{"compound": "NiRh₃Al₆", "space_group": "Amm2, #38", "method": "GGA-PBEsol", "remark": "doubtful: the cell and its end members may not have kept one structure", "energy of mixing from Ni2Al3 and Rh2Al3 in the I4/mmm structure [meV/atom]": 6.032}